cubic GaSb, missing Ga atom, total magnetization (μB): 1 for q = -2, 0 for q = -3 | DD-r2SCAN + one-dimensional multiphonon theory with HSE06 coupling (remark: depends on the cell's size; from an extrapolated curve; other routes probably dominate; such values missed their lab check badly, and real capture can be far faster) | σ_p (direct multiphonon, 300 K, q = -3) 1.1e-23 cm²
fluorite CeO₂, Sc-on-Ce substitution, total magnetization (μB): 3 for q = +2, 2 for q = +1 | DD-r2SCAN + one-dimensional multiphonon theory with HSE06 coupling (remark: the same atoms are lower as another defect; from an extrapolated curve; such values missed their lab check badly, and real capture can be far faster) | σ_p (direct multiphonon, 300 K, q = +1) 3e-16 cm²
3C-GaP, Pd-on-Ga substitution, total magnetization (μB): 3 for q = 0, 2 for q = -1 | HISS + one-dimensional multiphonon theory with HSE06 coupling (remark: the spin is unsure; from an extrapolated curve; other routes probably dominate; such values missed their lab check badly, and real capture can be far faster) | σ_p (direct multiphonon, 300 K, q = -1) 1.3e-20 cm²
monoclinic ZrO2 (P21/c), C on O's site, on the O site with 3 Zr neighbours at a mean 2.09 Å, net spin 1 μB at charge +5 and 0 μB at charge +4, in a metastable form at charge +5 | r2SCAN + one-dimensional multiphonon theory with HSE06 coupling (remark: it has rearranged away from the named sites; one charge is never the lowest (negative U); other routes probably dominate; such values missed their lab check badly, and real capture can be far faster) | electron capture cross-section σ_n at 300 K via direct multiphonon emission, defect charge q = +5 before capture 1.4e-23 cm²
zincite (ZnO), O self-interstitial, total magnetization (μB): 1 for q = +1, 0 for q = 0 | DD-r2SCAN + one-dimensional multiphonon theory with HSE06 coupling (remark: other routes probably dominate; such values missed their lab check badly, and real capture can be far faster) | electron capture cross-section σ_n at 300 K via direct multiphonon emission, defect charge q = +1 before capture 5.8e-19 cm²
β-Si₃N₄, complex of an interstitial H atom and an O-on-N substitution, 3-coordinate N site, mean N–Si bond length 1.74 Å, spin-only moments 1 μB (charge -1) and 0 μB (charge -2), charge -1 in a higher-lying local minimum | r2SCAN + one-dimensional multiphonon theory with HSE06 coupling (remark: one charge is never the lowest (negative U); it has rearranged away from the named sites; the pair isn't bound at some charges; one vibration describes it poorly; other routes probably dominate; depends on where the coupling is taken; such values missed their lab check badly, and real capture can be far faster) | σ_p (direct multiphonon, 300 K, q = -2) 1.3e-19 cm²
4H-SiC, complex of an interstitial H atom and a Mg-on-Si substitution, at the k site of the Si sublattice, magnetization 2 μB (charge state +1) and 1 μB (charge state 0), metastable geometry in charge state +1 | r2SCAN + one-dimensional multiphonon theory with HSE06 coupling (remark: one charge would lose its carrier to a band; such values missed their lab check badly, and real capture can be far faster) | σ_p (direct multiphonon, 300 K, q = 0) 3.4e-15 cm²
zinc blende GaAs (F-43m), complex of a missing As atom and a B-on-Ga substitution, spin state with total moment 1 μB for defect charge 0 and 0 μB for defect charge -1, metastable form of the defect at charge 0 | HISS + one-dimensional multiphonon theory with HSE06 coupling (remark: the same atoms are lower as another defect; a lower electronic state was found; the pair isn't bound at some charges; one vibration describes it poorly; such values missed their lab check badly, and real capture can be far faster) | electron capture cross-section σ_n at 300 K via direct multiphonon emission, defect charge q = 0 before capture 6.8e-14 cm²
alpha-Al₂O₃, Be-on-Al substitution, total magnetization (μB): 1 for q = 0, 0 for q = -1 | HISS + one-dimensional multiphonon theory with HSE06 coupling (remark: from an extrapolated curve; near or past the s-wave limit, so it only shows fast capture; such values missed their lab check badly, and real capture can be far faster) | σ_p (direct multiphonon, 300 K, q = -1) 1.6e-13 cm²
wurtzite GaN, complex of a Mn-on-Ga substitution and a Ca-on-Ga substitution, total magnetization (μB): 4 for q = -1, 5 for q = -2 | r2SCAN + one-dimensional multiphonon theory with HSE06 coupling (remark: the pair isn't bound at some charges; from an extrapolated curve; other routes probably dominate; such values missed their lab check badly, and real capture can be far faster) | σ_p (direct multiphonon, 300 K, q = -2) 2.9e-23 cm²
rutile TiO₂ (P4₂/mnm), Fe-on-Ti substitution, total magnetization (μB): 4 for q = 0, 5 for q = -1 | HSE06 + one-dimensional multiphonon theory (remark: depends on the cell's size; such values missed their lab check badly, and real capture can be far faster) | electron capture cross-section σ_n at 300 K via direct multiphonon emission, defect charge q = 0 before capture 4.6e-21 cm² | electron capture cross-section σ_n at 150 K via direct multiphonon emission, defect charge q = 0 before capture 7.6e-22 cm² | electron capture cross-section σ_n at 450 K via direct multiphonon emission, defect charge q = 0 before capture 2.3e-20 cm² | electron trapping coefficient at 300 K via direct multiphonon emission, trap charge state 0 prior to capture 5.7e-14 cm³/s | local Arrhenius activation energy of the electron-capture cross-section σ_n at about 300 K, trap charge 0 before capture 0.09 eV
beta-Ga₂O₃ (C2/m), Rh-on-Ga substitution, 6-coordinate Ga site, mean Ga–O bond length 2.00 Å, spin-only moments 2 μB (charge +2) and 1 μB (charge +1) | HSE06 + one-dimensional multiphonon theory (remark: the host also self-traps holes; the repulsion is overstated; such values missed their lab check badly, and real capture can be far faster) | σ_p (direct multiphonon, 300 K, q = +1) 6.1e-22 cm² | σ_p (direct multiphonon, 150 K, q = +1) 1.7e-23 cm² | σ_p (direct multiphonon, 450 K, q = +1) 3.4e-21 cm² | hole trapping coefficient at 300 K via direct multiphonon emission, trap charge state +1 prior to capture 3.7e-15 cm³/s | E_a of the hole-capture cross-section σ_p(T) around 300 K (initial charge state q = +1) 0.12 eV
c-In₂O₃, complex of an interstitial H atom and a N-on-O substitution, spin state with total moment 1 μB for defect charge +1 and 0 μB for defect charge 0, metastable form of the defect at charge +1 | HSE06 + one-dimensional multiphonon theory (remark: one charge is never the lowest (negative U); other routes probably dominate; depends on where the coupling is taken; such values missed their lab check badly, and real capture can be far faster) | electron capture cross-section σ_n at 300 K via direct multiphonon emission, defect charge q = +1 before capture 4.3e-17 cm² | electron capture cross-section σ_n at 150 K via direct multiphonon emission, defect charge q = +1 before capture 2.1e-17 cm² | electron capture cross-section σ_n at 450 K via direct multiphonon emission, defect charge q = +1 before capture 7.6e-17 cm² | electron trapping coefficient at 300 K via direct multiphonon emission, trap charge state +1 prior to capture 1.1e-09 cm³/s | local Arrhenius activation energy of the electron-capture cross-section σ_n at about 300 K, trap charge +1 before capture 0.04 eV
zinc blende ZnTe, missing Te atom, total magnetization (μB): 1 for q = +1, 0 for q = 0 | DD-r2SCAN + one-dimensional multiphonon theory with HSE06 coupling (remark: one charge is never the lowest (negative U); one vibration describes it poorly; from an extrapolated curve; such values missed their lab check badly, and real capture can be far faster) | σ_p (direct multiphonon, 300 K, q = 0) 1.3e-14 cm²
B1 MgO, Pd-on-Mg substitution, total magnetization (μB): 0 for q = +2, 1 for q = +1 | DD-r2SCAN + one-dimensional multiphonon theory with HSE06 coupling (remark: the carrier changes its orbital on the way; other routes probably dominate; such values missed their lab check badly, and real capture can be far faster) | σ_p (direct multiphonon, 300 K, q = +1) 3.4e-24 cm²
tetragonal SrTiO3 (I4/mcm), Au on Ti's site, net spin 0 μB at charge -1 and 1 μB at charge -2 | HSE06 + one-dimensional multiphonon theory (remark: one charge is never the lowest (negative U); depends on the cell's size; may include a distortion of the host itself; from an extrapolated curve; other routes probably dominate; such values missed their lab check badly, and real capture can be far faster) | σ_p (direct multiphonon, 300 K, q = -2) 1.6e-18 cm² | σ_p (direct multiphonon, 150 K, q = -2) 1e-18 cm² | σ_p (direct multiphonon, 450 K, q = -2) 3.8e-18 cm² | hole trapping coefficient at 300 K via direct multiphonon emission, trap charge state -2 prior to capture 1e-11 cm³/s | E_a of the hole-capture cross-section σ_p(T) around 300 K (initial charge state q = -2) 0.04 eV
monoclinic HfO₂ (P2₁/c), complex of an interstitial H atom and a Ta-on-Hf substitution, spin state with total moment 1 μB for defect charge +1 and 0 μB for defect charge 0, metastable form of the defect at charge +1 | r2SCAN + one-dimensional multiphonon theory with HSE06 coupling (remark: one charge is never the lowest (negative U); one vibration describes it poorly; from an extrapolated curve; other routes probably dominate; such values missed their lab check badly, and real capture can be far faster) | electron capture cross-section σ_n at 300 K via direct multiphonon emission, defect charge q = +1 before capture 1e-16 cm²
tetragonal GeO₂, missing Ge atom, total magnetization (μB): 2 for q = -2, 1 for q = -3 | DD-r2SCAN + one-dimensional multiphonon theory with HSE06 coupling (remark: the carrier changes its orbital on the way; from an extrapolated curve; such values missed their lab check badly, and real capture can be far faster) | electron capture cross-section σ_n at 300 K via direct multiphonon emission, defect charge q = -2 before capture 3e-20 cm²
tetragonal ZrSiO₄ (I4₁/amd), F-on-O substitution, spin state with total moment 1 μB for defect charge 0 and 0 μB for defect charge -1, metastable form of the defect at charge 0 | HISS + one-dimensional multiphonon theory with HSE06 coupling (remark: one charge is never the lowest (negative U); near or past the s-wave limit, so it only shows fast capture; such values missed their lab check badly, and real capture can be far faster) | electron capture cross-section σ_n at 300 K via direct multiphonon emission, defect charge q = 0 before capture 2.1e-14 cm²
C-type Y₂O₃, vanadium-on-Y substitution, 6-coordinate Y site, mean Y–O bond length 2.28 Å, spin-only moments 2 μB (charge 0) and 3 μB (charge -1) | DD-r2SCAN + one-dimensional multiphonon theory with HSE06 coupling (remark: such values missed their lab check badly, and real capture can be far faster) | electron capture cross-section σ_n at 300 K via direct multiphonon emission, defect charge q = 0 before capture 1.7e-16 cm²
alpha-quartz SiO₂ (P3₂21), complex of a missing O atom and a Zr-on-Si substitution, total magnetization (μB): 0 for q = 0, 1 for q = -1 | r2SCAN + one-dimensional multiphonon theory with HSE06 coupling (remark: such values missed their lab check badly, and real capture can be far faster) | electron capture cross-section σ_n at 300 K via direct multiphonon emission, defect charge q = 0 before capture 5.2e-16 cm²
diamond cubic Si (Fd-3m), Au on Si's site next to Ge on Si's site, net spin 3 μB at charge 0 and 2 μB at charge -1, in a metastable form at charge -1 | HSE06 + one-dimensional multiphonon theory (remark: the spin is unsure; the pair isn't bound at some charges; from an extrapolated curve; other routes probably dominate; such values missed their lab check badly, and real capture can be far faster) | electron capture cross-section σ_n at 300 K via direct multiphonon emission, defect charge q = 0 before capture 2e-18 cm² | electron capture cross-section σ_n at 150 K via direct multiphonon emission, defect charge q = 0 before capture 2.6e-19 cm² | electron capture cross-section σ_n at 450 K via direct multiphonon emission, defect charge q = 0 before capture 4.5e-18 cm² | electron trapping coefficient at 300 K via direct multiphonon emission, trap charge state 0 prior to capture 4.1e-11 cm³/s | local Arrhenius activation energy of the electron-capture cross-section σ_n at about 300 K, trap charge 0 before capture 0.06 eV | σ_p (direct multiphonon, 300 K, q = -1) 8.4e-22 cm²
wurtzite AlN (P63mc), Na on Al's site, net spin 1 μB at charge -1 and 0 μB at charge -2 | r2SCAN + one-dimensional multiphonon theory with HSE06 coupling (remark: from an extrapolated curve; other routes probably dominate; such values missed their lab check badly, and real capture can be far faster) | σ_p (direct multiphonon, 300 K, q = -2) 5e-19 cm²
ordered Hf₀.₅Zr₀.₅O₂ (Pc), C-on-O substitution, O site, CN = 2 Hf + 2 Zr, ⟨d⟩ = 2.19 Å, M = 0 μB (q = +2) and 1 μB (q = +1), metastable geometry for q = +2 | DD-r2SCAN + one-dimensional multiphonon theory with HSE06 coupling (remark: one charge is never the lowest (negative U); the host also self-traps holes; such values missed their lab check badly, and real capture can be far faster) | σ_p (direct multiphonon, 300 K, q = +1) 7.1e-23 cm²